Simulation summary

Compound & Symmetry & System & Method & Result \\
\hline
beta-Ga2O3 & C2/m & Mg on Ga's site next to N on O's site, charge +3, spin 1/2, on the O site with 3 Ga at a mean 1.91 Å and the Ga site with 6 O at a mean 2.00 Å, about C1 symmetry & PBEsol on HSE06 geometries & N↑ − N↓ summed over all Ga atoms 0.04 electrons; N↑ − N↓ summed over all Mg atoms 0.01 electrons; N↑ − N↓ summed over all N atoms 0.57 electrons; N↑ − N↓ summed over all O atoms 0.38 electrons \\
monoclinic InGaZnO4 & P2/m & substitutional W impurity at the In site next to a Zn antisite on the Ga site, Ga/Zn order: rows, net charge: +1, spin: 1/2, site: In (6 O, d_avg = 2.19 Å), approx. point group: C1 & PBEsol on HSE06 geometries & N↑ − N↓ summed over all Ga atoms 0.01 electrons; N↑ − N↓ summed over all In atoms 0.06 electrons; N↑ − N↓ summed over all O atoms 0.26 electrons; N↑ − N↓ summed over all W atoms 0.65 electrons; N↑ − N↓ summed over all Zn atoms 0.01 electrons \\
hexagonal GaN & - & substitutional Mn impurity at the Ga site next to a N vacancy defect, charge state 0, total spin 5/2, point group approx. Cs & HSE06 & N↑ − N↓ summed over all Ga atoms 0.14 electrons; N↑ − N↓ summed over all Mn atoms 4.58 electrons; N↑ − N↓ summed over all N atoms 0.28 electrons \\